| Formula | Symmetry | System | Method | Remark | Result |
|---|---|---|---|---|---|
| Ti(N(CH3)2)3 adsorbed on N/Ti-terminated TiN(100) | - | - | rev-vdW-DF2 | - | q_Bader(ads) 0.02 e; ΔΦ upon adsorption (1 adsorbate per 1.34 nm²) -0.50 eV; highest unscaled harmonic adsorbate frequency ω_max 3011 cm^-1 |
| Mn at the coincidence interface of Mo(110) with Ta-terminated WC-type TaN(0001) | - | one solute atom per 1.05 nm², matched at 15:14 surface cells, rotated by 0.4°, TaN strained by 1.4% and -0.7% | r²SCAN | this method missed its lab check; an idealized interface, with no sites tried inside the TaN; the host has moments that may be an artifact | ΔW_sep per solute atom (Rice-Wang), solute on the TaN fracture surface, negative for embrittlement -0.40 eV; change in interfacial work of separation ΔW_sep per area, solute on the TaN side after fracture -0.06 J m⁻² |
| loss of O⁻ from gaseous RuO(OH)2⁻ to give Ru(OH)2 | - | - | ωB97M-V//ωB97X-D3(BJ) | not checked against measurements | E_diss at 0 K 5.15 eV |
| clean GaAs(001)-β2(2×4) | - | reaction PH3(g) → PH2* + H* (dissociative adsorption) at the two atoms of one dimer (bare As and bare As), the dimer is a top one, 2.55 nm² cell | transition-state theory on RPBE//r2SCAN+rVV10 | r2SCAN+rVV10 missed its lab check on barriers | log10 of the gas-surface reaction rate in s⁻¹ per free site at a reactant gas pressure of 1 Torr and 400 °C -7.6; log10 of the gas-surface reaction rate in s⁻¹ per free site at a reactant gas pressure of 1 Torr and 550 °C -5.8; log10 of the gas-surface reaction rate in s⁻¹ per free site at a reactant gas pressure of 1 Torr and 700 °C -4.4 |
| gas-phase ligand exchange Mo(CH2CHCH2)Cp(CO)2 + AlH3 → MoH(CH2CHCH2)(CO)2 + AlH2Cp | - | - | transition-state theory with Eckart tunneling on PW6B95-D3(BJ)//ωB97X-D3(BJ) | not checked against measurements; in ωB97M-V at 300 °C it's limited by the products' separation, so only an upper bound | log10 rate constant (cm3 molecule-1 s-1, 100 °C, high-P limit) -34.0; log10 rate constant (cm3 molecule-1 s-1, 200 °C, high-P limit) -28.1; log10 rate constant (cm3 molecule-1 s-1, 300 °C, high-P limit) -24.2; log10 rate constant (cm3 molecule-1 s-1, 400 °C, high-P limit) -21.5 |
| pristine Mo(110) | - | ordered monolayer of the sulfonic acid C12H26O3S (R-SO3H → RSO3* + ½ H2, R = dodecyl), 4.77 molecules/nm², 1 per cell | rev-vdW-DF2 | this kind of calculation missed its lab check | height of the monolayer's topmost atom above that of the uncoated surface, excluding hydrogen atoms 15.9 angstrom |
| magnesia | Fm-3m, No. 225 | F-F pair (F_O–F_O), ground-state structure at each charge state q | DD-r2SCAN | the pair may not be bound; not checked against measurements | (2+/0) charge transition level above the VBM 7.45 eV; rate of change with pressure of ET − EV for the (+2/0) level 32 meV/GPa; d[EC − ε(+2/0)]/dP 33 meV/GPa |
| α-cristobalite SiO2(101) with 4.9 single silanols per nm² | - | reaction O-H* + MoO2Cl2 → O-MoO2Cl* + HCl at a full inhibitor layer of (dimethylamino)trimethylsilane (bound by SiMe3(NMe2) + H* → SiC3H9* + C2H7N; 2.5 per nm²), 1.63 nm² cell, gas at 10 Pa | transition-state theory on rev-vdW-DF2//r2SCAN+rVV10 | not checked against measurements; with estimated vibrations | log10 of the net rate per site in s⁻¹ at 250 °C, for this reaction in the absence of competing ones -9.1; log10 of the net rate per site in s⁻¹ at 400 °C, for this reaction in the absence of competing ones -7.5; log10 of the net rate per site in s⁻¹ at 550 °C, for this reaction in the absence of competing ones -6.5 |
| amorphous oxide of In and Zn in the atomic ratio 1:3 | - | H atom (neighbours Zn at 1.61 Å (which has 3 O), Zn at 1.66 Å (3 O); nearest O at 2.66 and 2.69 Å) at an O vacancy holding one H (charge +1; as H on metal; the missing O was bonded to 1 In and 3 Zn; nearest metals Zn at 1.7 Å, In at 2.1 Å, Zn at 2.2 Å, Zn at 2.5 Å and Zn at 3.1 Å) | HSE06 on r2SCAN geometries | such values missed their lab check, which had only other elements; a learned potential made the glass | C_Q (e²qQ/h) of ²H 0.093 MHz; electric field gradient asymmetry parameter 0.10 |
| Cl-terminated Si0.5Ge0.5(100)-(2×1) (one Cl per dimer atom) | - | reaction Si2H6 → SiH2(SiH3)* + H* (opening one of the surface's Si-Ge bonds), surface cell area 1.22 nm² | ωB97M-V//r2SCAN+rVV10 | r2SCAN+rVV10 missed its lab check on barriers; a lower path may exist; a lower, reacted state exists; one random arrangement of the alloy | activation barrier relative to the adsorbed state 1.93 eV |
| isolated slab with 6 metal-atom layers built from bulk ferroelectric Pca21 Hf0.5Zr0.5O2 in the (001) orientation | - | polar axis: c, ordering: alternate Hf and Zr planes, adsorbates per 26 Å²: 1 NH2⁻ on positive face, 1 H⁺ on negative face | LDA on r2SCAN+rVV10 geometries | not checked against measurements; sensitive to the arrangement of H | E_vac(P+ face) − E_vac(P− face) -1.24 eV |
| hydrogen interstitial defect in a-In-Ga-O, In/Ga = 1/1 | - | sample #4 (180 atoms), Fermi level at the CBM, relative to ½H2 | HSE06 (relaxed in HSE06) | a learned potential made the glass; the activation energy is too high, to judge by measurements; the highest saddle's energy is only estimated | combined formation (lowest) and long-range migration energy, E_f + Eb, in the +1 charge state 0.32 eV |
| gaseous NO | - | name: nitric oxide | r2SCAN-D4//ωB97X-D3(BJ) | not checked against measurements | vertical IP 10.02 eV; adiabatic ionization energy 9.59 eV; vertical detachment energy of the anion 0.73 eV |
| gas-phase dissociation Cu(O2CH)⁻ (rearranged) → Cu⁻ + O2CH | - | - | ωB97M-V//ωB97X-D3(BJ) | not checked against measurements | E_diss at 0 K 3.73 eV |
| amorphous In-Ga-Zn oxide (In:Ga:Zn = 4:1:1) | - | In atom (bonded to 4 O; 3.28 Å from the defect) at an O vacancy holding one H (charge -1; as H on metal; the missing O was bonded to 2 In, 1 Ga and 1 Zn; nearest metals Zn at 1.8 Å, In at 1.8 Å, Zn at 2.5 Å, In at 2.7 Å and In at 3.5 Å) | r²SCAN | such values missed their lab check, which had only other elements; a learned potential made the glass; it may ionize in a larger cell; metals trap two of the electrons, and in HSE06 such forms are almost never as stable as charge +1 | QCC C_Q for In-115 -160 MHz; electric field gradient asymmetry parameter 0.38 |
| a-Si3N4 with an areal density of 4.3 per nm² for NH2 and 4.3 per nm² for NH | - | reaction NH2* + AcOH → OAc* + NH3 (AcOH = acetic acid), surface cell area 1.16 nm², p = 10 Pa | transition-state theory on ωB97M-V//r2SCAN+rVV10 | r2SCAN+rVV10 missed its lab check on sticking probabilities; an unconfirmed saddle; its edge-sharing tetrahedra may be unusually reactive; one patch of a glass that a learned potential made; the slab has a lower form; with estimated vibrations | log10 of the net rate per site in s⁻¹ at 150 °C, for this reaction in the absence of competing ones 0.3; log10 of the net rate per site in s⁻¹ at 250 °C, for this reaction in the absence of competing ones 0.1; log10 of the net rate per site in s⁻¹ at 350 °C, for this reaction in the absence of competing ones 0.0; log10 of the net rate per site in s⁻¹ at 450 °C, for this reaction in the absence of competing ones -0.1 |
| TaSi2 in amorphous form | - | amorphized by a melt-quench cycle | GGA-PBEsol | a learned potential made the glass | minimum Ta–Ta interatomic distance 2.77 angstrom; min. Ta-to-Si NN distance 2.42 angstrom; minimum Si–Si interatomic distance 2.30 angstrom |
| amorphous HfO2 surface with an OH density of 6.7 nm⁻² | - | reaction O-H* + MoO2Br2 → O-MoO2Br* + HBr, surface cell area 1.19 nm², p = 10 Pa | transition-state theory on HSE06-D3(BJ)//r2SCAN+rVV10 | r2SCAN+rVV10 missed its lab check on sticking probabilities; one patch of a glass that a learned potential made; with estimated vibrations | Arrhenius parameter Ea for the rate constant from the adsorbed state at 250 °C 0.74 eV; log10[k(250 °C)/s⁻¹] for the adsorbed precursor state reacting 5.9; log10 of the reverse rate constant in s⁻¹ at 250 °C 9.3; log10 of the fraction of impinging molecules that react at 250 °C 0.0 |
| gaseous indium trichloride (InCl3) | - | In atom (bonded to 3 Cl), free gas-phase molecule | HSE06 ΔSCF on r2SCAN+rVV10 geometries | its lab check passed, but lacked some of these elements; its calibration, in a metal, may not carry over | In 3d5/2 XPS binding energy on the vacuum scale with single-line experimental calibration 453.34 eV |
| HfO2:La,Nb (6.25 and 6.25 cat%, respectively) in the monoclinic P21/c phase | - | stress-free, Hf28La2Nb2O64 SQS supercell, one configuration | r2SCAN+rVV10 | - | calculated density 9.653 g/cm³; effective polar optical phonon frequency 327 cm^-1 |
| Cu(CF3C(O)CC(CF3)O)(cod) adsorbed on Al-terminated θ-CuAl2(001) | - | cod: 1,5-cyclooctadiene | rev-vdW-DF2 | some starts fell apart, so it may be short-lived | d(Cu_ads–Al_surf), shortest 2.43 angstrom; d(C_ads–Al_surf), shortest 1.98 angstrom; d(O_ads–Al_surf), shortest 1.82 angstrom; d(C_ads–Cu_surf), shortest 2.16 angstrom; length of the longest C-C bond within the adsorbed species 1.55 angstrom; maximum Cu-C bond length within the adsorbate 2.27 angstrom |
| dissociative (e,2e) ionization of gas-phase Mo(CO)4(NH3) to NH3⁺ and neutral Mo(CO)4 | - | - | B2GP-PLYP-D3(BJ)//ωB97X-D3(BJ) | not checked against measurements | 0 K thermochemical threshold energy 11.41 eV |
| gas-phase DI process e⁻ + Mo(CO)(NH3) → 2e⁻ + Mo(NH3)⁺ + CO | - | - | CCSD(T)//ωB97X-D3(BJ) | not checked against measurements | 0 K thermochemical threshold energy 6.66 eV |
| InP(110) (clean surface) | - | reaction Si2H6(g) → SiH3* + SiH3* (dissociative adsorption; SiH3 goes to the In atom and SiH3 to the P atom) at two top atoms that surface each other across a trough (bare In and bare P), cell area 1.47 nm² | HSE06-D3(BJ)//r2SCAN+rVV10 | not checked against measurements | adsorption energy prior to reaction (negative values indicate binding) -0.81 eV; energy of reaction from isolated reactants to product -0.86 eV |
| gas-phase dissociative ionization e⁻ + TaCl2(OEt) → TaCl2 + OEt⁺ (rearranged) + 2 e⁻ | - | - | B2GP-PLYP-D3(BJ)//ωB97X-D3(BJ) | not checked against measurements; a ground state's spin is unsure | 0 K thermochemical threshold energy 11.50 eV |
| (10-15) twin grain boundary in WC-structured TaN | - | - | PBEsol + Landauer transport | the same calculation in r2SCAN missed its lab check on pure metals' clean boundaries; sensitive to the cell, as the crystal has few channels | AR 53.9 fΩ m²; mean electron reflection probability 63.8 %; Landauer conductance per unit area 0.01183 ×10¹⁵ S/m² |
| InGaZnO4 (amorphous, quench rate = 3 K/ps) | - | O atom (bonded to 1 In, 1 Ga and 1 Zn; 3.79 Å from the defect) at an O vacancy holding two H (charge +2; as one H on metal and a hydroxyl; the missing O was bonded to 1 In, 1 Ga and 1 Zn; nearest metals In at 2.0 Å, Ga at 2.0 Å, Zn at 2.5 Å, Zn at 2.9 Å and Ga at 2.9 Å) | r²SCAN | not checked against measurements; a learned potential made the glass; without the cell's charged background, about 0.2 eV higher per unit of positive charge; with the core hole its sign may differ | O 1s binding energy shift in the initial-state approximation, relative to the O mean in the pristine film 0.27 eV; initial-state contribution to the O 1s binding energy shift, referenced to the same atom with no defect present 0.23 eV |
| reaction [Si(C2H4NO2)(OH)4]⁻ + C2H5NO2 ⇌ [Si(C2H4NO2)2(OH)3]⁻ + H2O in aqueous solution | - | ligand, in any protonation state: glycinate | LC-ωPBE-D3(BJ)/SMD//B3LYP-D4 with no outer waters | not checked against measurements, and ωB97M-V/SMD's mean absolute error on binding constants is 8.1 log units | log K value for the reaction at 25 °C -3.7 |
| a-InGaZnO (In:Ga:Zn = 10:1:1) | - | O atom (bonded to 3 In at 2.08 to 2.25 Å), quenched structure 4, no defects | HSE06 on r2SCAN geometries | such values missed their lab check; a learned potential made the glass | ¹⁷O QCC (C_Q) 3.96 MHz |
| an adlayer of NO on Ir(211) | - | 1.09 nm² cell | rev-vdW-DF2 | - | work function at a coverage of 0.9 per nm² 5.45 eV; q_Bader per adsorbate (average, 0.9 nm⁻²) -0.27 e; work function at a coverage of 3.7 per nm² 5.67 eV; q_Bader per adsorbate (average, 3.7 nm⁻²) -0.33 e; work function at a coverage of 5.5 per nm² 5.95 eV; q_Bader per adsorbate (average, 5.5 nm⁻²) -0.37 e |
| isolated system of one neutral molybdenum atom and one neutral platinum atom | - | lowest-energy electronic solution found, classical scattering integral over the repulsive part of the pair potential, energy as ECM | scalar-relativistic PBE0 | not checked against measurements | MTCS at 100 eV 4.95 Å²; MTCS at 300 eV 3.34 Å²; MTCS at 1000 eV 1.99 Å²; MTCS at 3000 eV 1.12 Å² |
| Ru(0001), with a quarter layer of O in hcp hollows (2×2) | - | etch step HCl(g) → Cl (on 1 Ru) + H (on 1 O) (HCl splitting its H-Cl bond, starting over Ru and O), 1.01 nm² supercell | r2SCAN+rVV10 | not checked against measurements; no saddle was found | ΔE‡ relative to the initial state 0.00 eV |